First-principles data

r²SCAN run on Ba3CS (No. 12) (remark: the magnetic order is undecided) finished: largest atom-resolved magnetic moment = 0.11 μ_B, net magnetization = 0.01 T, absolute DOS spin polarization at EF = 44 %
r²SCAN run on CoPd5SiB (Pmc21) finished: volume = 13 Å³ per atom
HSE run on K2PdH4 (I4/mmm) finished: calculated Eg^dir = 3.91 eV
r²SCAN run on Fe5CuN4 (No. 12) finished: formation enthalpy = 0.1 eV atom⁻¹
r2SCAN+rVV10 run on BaInBi (P3m1) finished: bulk modulus = 32 GPa
r²SCAN run on Be2Cu2O5 (No. 1) finished: largest atom-resolved magnetic moment = 0.64 μ_B, net magnetization = 0.00 T, absolute DOS spin polarization at EF = 0.00 %, energy of the lowest non-ferromagnetic order relative to the ferromagnetic state = -49 meV per magnetic atom
r²SCAN run on BiTlNi3S2 (No. 166) finished: formation enthalpy = -0.3 eV atom⁻¹
r²SCAN run on Ti15CrAl16 (P4/mmm) finished: largest atom-resolved magnetic moment = 3.05 μ_B, net magnetization = 0.01 T, absolute DOS spin polarization at EF = 3 %, energy of the lowest non-ferromagnetic order relative to the ferromagnetic state = 85.8 meV per magnetic atom
r²SCAN run on Rh7Y4Ge6 (No. 229) finished: volume = 17 Å³ per atom
r²SCAN run on BeLi2O2 (No. 51) finished: volume = 8 Å³ per atom
r²SCAN run on TcNb5O15 (No. 9) finished: largest atom-resolved magnetic moment = 1.08 μ_B, net magnetization = 0.00 T, energy of the lowest non-ferromagnetic order relative to the ferromagnetic state = -81 meV per magnetic atom
r2SCAN+rVV10 run on YAuTeS (P3m1) finished: formation enthalpy = -1.2 eV atom⁻¹
r2SCAN+rVV10 run on WLaO5 (No. 63) finished: volume = 13 Å³ per atom
an optimally tuned hybrid run on Li3Be2PO4F4 (No. 146) finished: calculated energy band gap = 10.9 eV
r²SCAN run on MgSrPF (No. 62) finished: formation enthalpy = -2.2 eV atom⁻¹
r²SCAN run on GaScSiO5 (No. 14) finished: volumetric mass density = 3.96 g/cm³, formation energy with respect to competing phases = 36 meV/atom, E_coh per atom = 6.20 eV atom⁻¹